Simulation summary

r2SCAN ΔSCF on r2SCAN+rVV10 geometries predicts that a surface Cu atom (bonded to H and 9 Cu, and to Si of the adsorbate; 0.1 Å above the adsorbate-free surface's top heavy atom; one of 2 alike) beside the adsorbed product of the step SiH4 → SiH3* + H* on bare Cu(111) (coverage 1.14 per nm²) (remark: its lab check passed, but had no case like this; the product may have lower forms) has a BE(Cu 2p3/2) relative to the Fermi edge with single-line experimental calibration of 932.92 eV, a Cu 2p3/2 BE shift from the substrate signal of 0.12 eV, a Cu 2p3/2 BE shift from the substrate line (initial-state part only) of 0.14 eV and a Cu 2p3/2 final-state shift vs. the substrate line of -0.02 eV.